Formula	Space group	Method	Result
AgPdLa2	P2_1/m	r2SCAN	shear modulus of elasticity 11.8 GPa; modulus of elasticity in tension 33.1 GPa; Poisson ratio 0.41; density 7.52 g/cm^3; inverse volume compressibility 58.7 GPa; A^U 0.41
Nb4Zn	Fmmm	r2SCAN	C44 51.6 GPa; C55 60.1 GPa; C66 44.9 GPa
Al2PtIrFe2Mn2	P-4m2	r2SCAN	enthalpy of formation -0.48 eV per atom
Na2NiRh3F12	R-3m	r2SCAN+U	enthalpy of formation -2.04 eV per atom
Sn2MgLa	P4/mmm	r2SCAN	Fermi-level DOS including spin-orbit effects 0.55 per eV per atom
Ca3Sn2Si4O14	C2/c	r2SCAN	average Bader volume per Ca atom 12.7 Å³; average Bader volume per Sn atom 14.9 Å³; average Bader volume per Si atom 2.8 Å³; average Bader volume per O atom 15.7 Å³
GaAu5La6	Immm	r2SCAN	enthalpy of formation -0.80 eV per atom
MnSnTe2	R-3m	r2SCAN+rVV10	EFG Vzz (Mn) 0.26 ×10²¹ V/m²; manganese electric field gradient (EFG) asymmetry parameter 0.00; absolute value of eQV_zz/h at the manganese nucleus 2.09 MHz; highest Mn NQR frequency 0.627 MHz; EFG Vzz (Sn) -0.20 ×10²¹ V/m²; tin electric field gradient (EFG) asymmetry parameter 0.00